Calculated properties

r2SCAN run on Mg8PdCu2 in No. 71 finished: Drude plasma energy ħΩ_p = 6.09 eV, Fermi velocity vF (rms) = 8.84 ×10⁵ m/s, product of resistivity and mean free path = 12.3 ×10⁻¹⁶ Ω m², minimum plasma energy ħω_p = 5.58 eV, largest principal value of ωp = 6.87 eV, electrical resistivity times electron mean free path (ρ·λ) for transport along the best axis = 10.3 ×10⁻¹⁶ Ω m²